Computed values

SiH2(NEt2)2 adsorbed on hydroxylated bixbyite In2O3(111), with 3.4 bridging OH per nm², coverage 0.56 × 10¹⁴ cm⁻², molecular state by r2SCAN+rVV10 (remark: at best metastable, as a reacted form is lower in r2SCAN+rVV10; a bond of the surface opens) → net QTAIM charge of the adsorbate 0.27 e, ΔE_vac on adsorption -0.10 eV
4H-SiC, P_{Si}-Va_{C}, hexagonal (h) Si site and quasicubic (k) C site, spin moment 0 μB (q = +3) and 1 μB (q = +2), metastable at q = +2 by hybrid DFT (HSE06) (remark: the pair isn't bound at some charges; such values missed their lab check) → full width at half maximum of the emission band at 0 K for electron capture at charge +3 0.36 eV